Computed values

AM05 run on delafossite ScCuO2 (R-3m), +4.5% biaxial strain in the (0001) plane, other dimensions held finished: electron band mass = 0.81 m_0
r²SCAN run on Cd3BeS2Te2 (Pm) finished: electron band mass = 0.16 m_0
r2SCAN+D3(BJ) run on ordered In0.5Al0.5S0.25Te0.75 (P3m1, #156), (0001) in-plane biaxial strain of +2%, no out-of-plane cell relaxation finished: electron band mass = 0.19 m_0
BEEF-vdW run on MgPbZn2Se4 (I-42m, #121) finished: electron band mass = 0.33 m_0
HSE06+D3(BJ) run on C4H10Br2CuN10 (P-1, #2), under 8 GPa (remark: doubtful) finished: electron band mass = 5.41 m_0
vdW-DF-cx run on Sc4SSe3Te2 (R3m) finished: electron band mass = 0.68 m_0
SCAN run on Sr2ScAuO6 (Fm-3m) (remark: doubtful) finished: electron band mass = 0.52 m_0
GGA-PBEsol run on Ruddlesden-Popper Sr2TiO4, uniaxial ε_[110] = +4.5%, ε⊥ = 0 (remark: doubtful) finished: electron band mass = 0.63 m_0